DFT results

compound, space group, case, functional, E_surf [J/m²]
(010) Ti3Ir surface, Immm, d_slab = 6.6 Å, PBEsol, 2.34